Calculated properties

C₁₃H₁₅AlN₂ in P1̄, No. 2 by r²SCAN+rVV10 → rate of change of the band gap with pressure 17.6 meV/GPa, calculated slope of Eg versus the natural logarithm of volume -0.18 eV, calculated derivative of the smallest direct gap with respect to ln V -0.21 eV, B 10.5 GPa
BaSrAg2S2F2 in P4mm by r2SCAN meta-GGA → rate of change of the band gap with pressure 41.1 meV/GPa, calculated slope of Eg versus the natural logarithm of volume -2.49 eV, calculated derivative of the smallest direct gap with respect to ln V -2.49 eV, B 60.6 GPa
Li2In2GeSe6 in Cc by r²SCAN+rVV10 → rate of change of the band gap with pressure -16.3 meV/GPa, calculated slope of Eg versus the natural logarithm of volume 0.44 eV, calculated derivative of the smallest direct gap with respect to ln V 0.44 eV, B 26.8 GPa
strontium hydride chloride (SrHCl) in P4/nmm, No. 129 by r2SCAN meta-GGA → rate of change of the band gap with pressure -3.2 meV/GPa, calculated slope of Eg versus the natural logarithm of volume 0.14 eV, calculated derivative of the smallest direct gap with respect to ln V -0.05 eV, B 42.4 GPa
Ba₂YCr₂F₁₁ in P3₂, No. 145 by r²SCAN+U → rate of change of the band gap with pressure -3.5 meV/GPa, calculated slope of Eg versus the natural logarithm of volume 0.22 eV, calculated derivative of the smallest direct gap with respect to ln V 0.21 eV, volume scaling exponent of the magnetic moment 0.01, B 61.8 GPa
MgIn2S4 in Fd-3m by r2SCAN meta-GGA → rate of change of the band gap with pressure 3.7 meV/GPa, calculated slope of Eg versus the natural logarithm of volume -0.27 eV, calculated derivative of the smallest direct gap with respect to ln V -0.27 eV, B 72.5 GPa
Tl2PtCl6 in Fm-3m by r²SCAN+rVV10 → rate of change of the band gap with pressure -121 meV/GPa, calculated slope of Eg versus the natural logarithm of volume 3.00 eV, calculated derivative of the smallest direct gap with respect to ln V 2.89 eV, B 24.8 GPa
Ba₃Sb₂Se₇ in C2/c, No. 15 by r²SCAN+rVV10 → rate of change of the band gap with pressure -68.0 meV/GPa, calculated slope of Eg versus the natural logarithm of volume 1.67 eV, calculated derivative of the smallest direct gap with respect to ln V 1.42 eV, B 24.6 GPa
EuAl2Cl8 in P2/c by r²SCAN+rVV10 → rate of change of the band gap with pressure -71.8 meV/GPa, calculated slope of Eg versus the natural logarithm of volume 0.98 eV, calculated derivative of the smallest direct gap with respect to ln V 0.96 eV, volume scaling exponent of the magnetic moment 0.00, B 13.6 GPa
SrCoTaO₅ in C2/c, No. 15 by r²SCAN+U → rate of change of the band gap with pressure 8.4 meV/GPa, calculated slope of Eg versus the natural logarithm of volume -0.86 eV, calculated derivative of the smallest direct gap with respect to ln V -0.39 eV, volume scaling exponent of the magnetic moment 0.01, B 103 GPa
Ca₂MnAs₂ in Ibam, No. 72 by r2SCAN meta-GGA → rate of change of the band gap with pressure -35.7 meV/GPa, calculated slope of Eg versus the natural logarithm of volume 1.92 eV, calculated derivative of the smallest direct gap with respect to ln V 1.33 eV, volume scaling exponent of the magnetic moment 0.31, B 53.9 GPa
CaSO3 in Ama2 by r2SCAN meta-GGA → rate of change of the band gap with pressure 2.6 meV/GPa, calculated slope of Eg versus the natural logarithm of volume -0.17 eV, calculated derivative of the smallest direct gap with respect to ln V -0.14 eV, B 67.0 GPa
CaTaWO6 in P42nm by r²SCAN+U → rate of change of the band gap with pressure -7.3 meV/GPa, calculated slope of Eg versus the natural logarithm of volume 1.35 eV, volume scaling exponent of the magnetic moment 0.28, B 186 GPa
CH₆MnN₁₀ in P2₁/c, No. 14 by r²SCAN+rVV10 → rate of change of the band gap with pressure -78.6 meV/GPa, calculated slope of Eg versus the natural logarithm of volume 1.68 eV, calculated derivative of the smallest direct gap with respect to ln V 2.00 eV, volume scaling exponent of the magnetic moment 0.02, B 21.3 GPa
BaGe₃Se₄ in Pm, No. 6 by r²SCAN+rVV10 → rate of change of the band gap with pressure -24.2 meV/GPa, calculated slope of Eg versus the natural logarithm of volume 0.80 eV, calculated derivative of the smallest direct gap with respect to ln V 0.80 eV, B 33.1 GPa
hexagonal tripotassium bismuthide in P6₃/mmc, No. 194 by r²SCAN+rVV10 → rate of change of the band gap with pressure 109 meV/GPa, calculated slope of Eg versus the natural logarithm of volume -1.37 eV, calculated derivative of the smallest direct gap with respect to ln V -1.55 eV, B 12.5 GPa